Computed values

Formula; Space group; Functional; Result
Sr2SbO2Te2; C2/m; r²SCAN+rVV10; "unscreened intraband plasma energy 2.09 eV; unscreened plasma energy (minimum over polarisation directions) 0.43 eV; lowest bulk plasmon energy 1.00 eV; onset of interband transitions 1.32 eV; optical transparency window width ΔE above the plasmon 0.32 eV; solar absorptance αs (opaque) 71 %"
MgAgIn; P-62m; r²SCAN; "unscreened intraband plasma energy 6.49 eV; unscreened plasma energy (minimum over polarisation directions) 5.83 eV; lowest bulk plasmon energy 9.87 eV; plasmonic quality factor −ε1/ε2 at 633 nm 0.69; solar absorptance αs (opaque) 21 %; visible transmittance T_vis at a film thickness of 10 nm 14 %"
Sc2MgRh2; P4/mbm; r²SCAN; "unscreened intraband plasma energy 3.85 eV; unscreened plasma energy (minimum over polarisation directions) 3.70 eV; lowest bulk plasmon energy 11.64 eV; plasmonic quality factor −ε1/ε2 at 633 nm 0.00; solar absorptance αs (opaque) 40 %; visible transmittance T_vis at a film thickness of 10 nm 28 %"
SrAgSn3; Cmcm; r²SCAN; "unscreened intraband plasma energy 5.35 eV; unscreened plasma energy (minimum over polarisation directions) 2.28 eV; lowest bulk plasmon energy 11.57 eV; solar absorptance αs (opaque) 38 %; visible transmittance T_vis at a film thickness of 10 nm 21 %; energy width ΔE of the hyperbolic window 0.72 eV"